Computed values

crystal, space group, case, functional, remark, result
Hf3Ge1.5Si0.5, P4/mbm, random alloy, r2SCAN, -, mean Hf–Ge NN distance 2.80 Å; mean Hf–Si NN distance 2.78 Å; mean separation between nearest-neighbor germanium atoms 2.61 Å; mean Ge–Si NN distance 2.55 Å; mean separation between nearest-neighbor silicon atoms 2.50 Å
As4 Ga4 Hg1 Se1, No. 160, "Si atom occupying a Ga lattice site, 3a site at x = 0, y = 0, z = 0.4, growth conditions giving the lowest defect formation energy", r2SCAN+rVV10 with HSE06 band edges, -, defect formation energy at mid-gap 0.25 eV
(10-12)-oriented Ni2 Rh1 Te6 surface, No. 162, "terminated by a half layer of Te, with a half layer of Te, Ni, a half layer of Te and Rh beneath", r2SCAN+rVV10, -, "surface relaxation Δz of the outer Te atoms (relative to the slab center, outward positive) -0.35 Å"
α-Al2O3, R-3c, La on Al's site next to Zr on Al's site, r2SCAN, some electrons of La_Al–Zr_Al(-2) may be the host's own, ε(−1/−2) − Ev 7.22 eV